Task: estimate the r2SCAN+U shifted to the HSE06 gap result for LiCrCl4 [Imma].
Answer: direct absorption onset at α = 1 μm⁻¹ 3.89 eV, theoretical onset–gap separation (E_onset − E_gap) 0.79 eV, direct absorption onset at α = 10 μm⁻¹ 4.54 eV, α_dir(589 nm) 0.00 per μm and ideal solar cell efficiency for a 0.5 μm thick absorber with direct absorption only 0.1 %

Q: What does r2SCAN shifted to the HSE06 gap give for SrAl3AmO7 [Cmm2]?
A: The direct absorption onset at α = 1 μm⁻¹ is 3.70 eV, the theoretical onset–gap separation (E_onset − E_gap) is 0.15 eV, the direct absorption onset at α = 10 μm⁻¹ is 5.72 eV, the α_dir(589 nm) is 0.00 per μm and the ideal solar cell efficiency for a 0.5 μm thick absorber with direct absorption only is 0.3 %.

Q: What does r2SCAN+U+rVV10 shifted to the HSE06 gap give for MgNiBr4 [R-3m]?
A: The direct absorption onset at α = 1 μm⁻¹ is 3.81 eV, the theoretical onset–gap separation (E_onset − E_gap) is 0.30 eV, the direct absorption onset at α = 10 μm⁻¹ is 4.03 eV, the α_dir(589 nm) is 0.00 per μm and the ideal solar cell efficiency for a 0.5 μm thick absorber with direct absorption only is 0.2 %.

Task: estimate the r2SCAN+rVV10 shifted to the HSE06 gap result for C13H22O2 [Cc].
Answer: direct absorption onset at α = 1 μm⁻¹ 5.03 eV, theoretical onset–gap separation (E_onset − E_gap) 0.07 eV, direct absorption onset at α = 10 μm⁻¹ 5.07 eV, α_dir(589 nm) 0.00 per μm and ideal solar cell efficiency for a 0.5 μm thick absorber with direct absorption only 0.0 %

Q: What does r2SCAN shifted to the HSE06 gap give for Ag2SnF6 [P21/c]?
A: The direct absorption onset at α = 1 μm⁻¹ is 4.32 eV, the theoretical onset–gap separation (E_onset − E_gap) is 0.77 eV, the direct absorption onset at α = 10 μm⁻¹ is 7.23 eV, the α_dir(589 nm) is 0.00 per μm and the ideal solar cell efficiency for a 0.5 μm thick absorber with direct absorption only is 0.0 %.

Task: estimate the r2SCAN+U+rVV10 shifted to the HSE06 gap result for CsCaCrCl6 [P312].
Answer: direct absorption onset at α = 1 μm⁻¹ 4.34 eV, theoretical onset–gap separation (E_onset − E_gap) 0.05 eV, direct absorption onset at α = 10 μm⁻¹ 5.03 eV, α_dir(589 nm) 0.00 per μm and ideal solar cell efficiency for a 0.5 μm thick absorber with direct absorption only 0.0 %

Q: What does r2SCAN shifted to the HSE06 gap give for RbAgMg2F6 [P4/mmm]?
A: The direct absorption onset at α = 1 μm⁻¹ is 6.20 eV, the theoretical onset–gap separation (E_onset − E_gap) is 0.84 eV, the direct absorption onset at α = 10 μm⁻¹ is 7.60 eV, the α_dir(589 nm) is 0.00 per μm and the ideal solar cell efficiency for a 0.5 μm thick absorber with direct absorption only is 0.0 %.

Task: estimate the r2SCAN+rVV10 shifted to the HSE06 gap result for CsPdPS4 [I4/mcm].
Answer: direct absorption onset at α = 1 μm⁻¹ 3.22 eV, theoretical onset–gap separation (E_onset − E_gap) 0.52 eV, direct absorption onset at α = 10 μm⁻¹ 3.38 eV, α_dir(589 nm) 0.00 per μm and ideal solar cell efficiency for a 0.5 μm thick absorber with direct absorption only 2.9 %